Computed values

[r²SCAN shifted to the HSE06 gap] Rb3GeF7 (P4/mbm): long-wavelength limit of the optical refractive index n∞ = 1.43, clamped-ion dielectric permittivity ε(∞) = 2.05, n(589 nm) = 1.44, long-wavelength refractive-index anisotropy = 0.003, optical anisotropy Δn (589 nm) = 0.003, constringence = 110